Simulation summary

formula  space group  case  theory  result
(010) Li$_2$MnO$_2$F surface  Cc, #9  8.7-Å-thick slab  PBEsol  mean distance to the nearest neighbour 1.884 Å; distance between the film's outermost nuclei 7.214 Å; shortest distance between two atoms 1.737 Å
HfSeTe  -  sheet  HSE06  electron affinity 4.64 eV
TaSnS$_3$Se  Pm, #6  antimony-on-tin substitution, 1 of 4 replaced  r2SCAN+D3(BJ)  substitution energy 0.39 eV
Ag3Au  -  (111) film, about 9 Å thick, with Sb for the outermost Au  PBE  work function 4.40 eV